{"compound": "Cr2GaC MAX phase", "system": "neutral gallium-site vacancy, 32-atom cell, from the pure elements", "method": "PET-OMat-S (machine-learned potential)", "formation energy [eV]": 1.96}
{"compound": "WRuO4", "space_group": "P-42_1m", "system": "neutral tungsten-site vacancy, 24-atom cell, from the pure elements", "method": "r²SCAN", "formation energy [eV]": 5.32}